We ran SevenNet-l3i5 (machine-learned potential) on ZrSn₂O₆ (P3̄1m) and found that its bulk modulus B is 181 GPa.

When AlGaSnI6 (R3) is calculated with SevenNet-0+D3(BJ) (machine-learned potential), the bulk modulus B is 13 GPa.

We ran PET-OMAD-S (machine-learned potential) on Mg₂Y₃Sc (P4/mmm) and found that its bulk modulus B is 41 GPa.

We ran PBEsol on K₂PdO₃ (C2/m) and found that its bulk modulus B is 88 GPa.

We ran HSE06 on TiCuAg (P6₃/mmc) and found that its bulk modulus B is 124 GPa.

We ran PBEsol on Ba2CrNbO6 (Fm-3m) (remark: not the ground state) and found that its bulk modulus B is 174 GPa.

We ran PBEsol on BaVPO₆ (P312) and found that its bulk modulus B is 123 GPa.

We ran PBEsol on TiPtAu (P4/nmm) and found that its bulk modulus B is 200 GPa.

When CdNbAu₂ (P4/mmm) is calculated with BEEF-vdW, the bulk modulus B is 109 GPa.

When La4Sc (I4/m) is calculated with PET-MAD-S 1.6 (machine-learned potential) (remark: doubtful: it relaxed to a cell whose proportions differ from the given one's by over 8%), the bulk modulus B is 34 GPa.

When CrTiSi2C4 (P3m1) is calculated with MACE-MPA-0 (machine-learned potential), the bulk modulus B is 155 GPa.

We ran PBEsol on Ga₂S₂Se (Imm2) and found that its bulk modulus B is 35 GPa.

When Fe3InSn2 (P6/mmm) is calculated with HSE06 (remark: not the ground state; doubtful), the bulk modulus B is 73 GPa.

When Ti₃Co₆Ni₂Pt (C2/m) is calculated with EAM (force field), the bulk modulus B is 157 GPa.

We ran MACE-MPA-0 (machine-learned potential) on Ba₃Ga₂O₆ (I4/mmm) and found that its bulk modulus B is 95 GPa.

When TaWRe₂P₄ (Fmm2) is calculated with PET-OMat-S (machine-learned potential), the bulk modulus B is 215 GPa.

We ran PET-MAD-S 1.6 (machine-learned potential) on ordered Ir₃Si₀.₅Ge₀.₅ (I4̄2m) and found that its bulk modulus B is 262 GPa.

We ran PET-OMat-S (machine-learned potential) on YTiPt4Al2 (P-6m2) and found that its bulk modulus B is 144 GPa.

We ran rVV10 on AgAuBr₄ (C2/c) and found that its bulk modulus B is 24 GPa.

When AuAg₂In (I4/mmm) is calculated with HSE06, the bulk modulus B is 95 GPa.

We ran PBEsol on ordered Mg₀.₂₅Hg₀.₇₅Se₀.₂₅S₀.₂₅Te₀.₅ (Pm) and found that its bulk modulus B is 45 GPa.

We ran PBEsol on Ba₄AsTe₂I (I4/mmm) and found that its bulk modulus B is 30 GPa.

When NbCdCl₄ (C2/m) is calculated with rVV10, the bulk modulus B is 14 GPa.

We ran PBEsol on CsRb₂ReO₄ (I4̄) and found that its bulk modulus B is 29 GPa.